First-principles data

With r²SCAN, we obtain for the (62-1) surface of Fe8Ni (space group C2/m) an E_vac − E_F of 3.80 eV. Calculations on the Hf₄N₅ (001) surface (space group I4/m) with PET-MAD, on structures that it relaxed and DFT didn't (remark: on (001), with the saddle 0.83 eV below the gas) yield a dissociative adsorption barrier of gas-phase H₂O (MLIP, on MLIP-relaxed structures) of 0.00 eV.